First-principles data

ωB97M-V//ωB97X-D3(BJ) gives the gas-phase dissociative ionization e⁻ + n-C4H10 → CH3CHCH2CH3⁺ + H + 2 e⁻ (parent molecule: butane) a thermochemical threshold energy at 0 K of 11.23 eV.
r2SCAN-D4//ωB97X-D3(BJ) gives the gas-phase dissociative ionization e⁻ + Rh(MeCp)(C4H6) → Rh(MeCp) + 1,3-C4H6⁺ + 2 e⁻ (ligand: butadiene) (remark: not checked against measurements) a thermochemical threshold energy at 0 K of 12.19 eV.
ωB97M-V//ωB97X-D3(BJ) predicts that the gas-phase dissociative ionization e⁻ + Mo(O)H2 → Mo(O)H + H⁺ + 2 e⁻ (remark: not checked against measurements) has a thermochemical threshold energy at 0 K of 16.43 eV.
r2SCAN-D4//ωB97X-D3(BJ) predicts that OH⁻ formation from BCl(OH) by gas-phase DEA with loss of neutral BCl (remark: not checked against measurements) has a thermochemical threshold energy at 0 K of 3.31 eV.
PBE0-D3(BJ)//ωB97X-D3(BJ) predicts that the gas-phase dissociative ionization e⁻ + SnEt4 → SnEt3⁺ + C2H5 + 2 e⁻ (remark: not checked against measurements) has a thermochemical threshold energy at 0 K of 8.72 eV.
B2GP-PLYP-D3(BJ)//ωB97X-D3(BJ) predicts that the SF$_3$Br + F⁺ + 2e⁻ channel in the electron ionization of gas-phase SF$_4$Br (remark: not checked against measurements; a species has a lower, rearranged form; the neutral has a lower form) has a thermochemical threshold energy at 0 K of 18.80 eV.
PBE0-D3(BJ)//ωB97X-D3(BJ) gives the gas-phase ion-pair formation e⁻ + SiH3(OMe) → SiH2(OMe)⁺ + H⁻ + e⁻ (remark: not checked against measurements) a thermochemical threshold energy at 0 K of 10.25 eV.
PBE0-D3(BJ)//ωB97X-D3(BJ) predicts that the gas-phase ion-pair formation e⁻ + InEt2(hmds) → InEt2⁺ + hmds⁻ + e⁻ (hmds: bis(trimethylsilyl)amido) (remark: not checked against measurements) has a thermochemical threshold energy at 0 K of 6.72 eV.
CCSD(T)//ωB97X-D3(BJ) predicts that the Ta(OH)⁺ + Cl + 2e⁻ channel in electron ionization of gaseous TaCl(OH) (remark: not checked against measurements; a ground state's spin is unsure) has a thermochemical threshold energy at 0 K of 12.01 eV.
r2SCAN-D4//ωB97X-D3(BJ) predicts that the gas-phase dissociative electron attachment e⁻ + SiMe2Ph → SiMe2⁻ + Ph (remark: not checked against measurements) has a thermochemical threshold energy at 0 K of 2.63 eV.
CCSD(T)//ωB97X-D3(BJ) predicts that the gas-phase ion-pair formation e⁻ + AlH3(OMe2) → AlH2(OMe2)⁺ + H⁻ + e⁻ (remark: not checked against measurements) has a thermochemical threshold energy at 0 K of 8.23 eV.
PBE0-D3(BJ)//ωB97X-D3(BJ) predicts that the gas-phase ion-pair dissociation e⁻ + Sc(SiH$_3$)Cl$_2$ → Sc(SiH$_3$)Cl⁺ (rearranged) + Cl⁻ + e⁻ (remark: not checked against measurements) has a thermochemical threshold energy at 0 K of 8.24 eV.
r2SCAN-D4//ωB97X-D3(BJ) gives the ScCl2⁻ + F dissociation channel of electron attachment to an isolated ScFCl2 molecule (remark: not checked against measurements) a thermochemical threshold energy at 0 K of 5.40 eV.
PBE0-D3(BJ)//ωB97X-D3(BJ) gives the gas-phase dissociative electron attachment e⁻ + GaMe2(NCO) → GaMe2⁻ + NCO (remark: not checked against measurements) a thermochemical threshold energy at 0 K of 3.74 eV.
PBE0-D3(BJ)//ωB97X-D3(BJ) predicts that the gas-phase dissociative electron attachment e⁻ + Mo(EtCp)2H2 → Mo(EtCp)2H⁻ + H (remark: not checked against measurements) has a thermochemical threshold energy at 0 K of 2.09 eV.
B2GP-PLYP-D3(BJ)//ωB97X-D3(BJ) gives the gas-phase dissociative ionization e⁻ + IMe → C5H7N2⁺ (SMILES [CH2]n1[c-][n+](C)cc1) + H + 2 e⁻ (parent molecule: 1,3-dimethylimidazol-2-ylidene) (remark: this method's mean absolute error is over its lab check's limit) a thermochemical threshold energy at 0 K of 10.71 eV.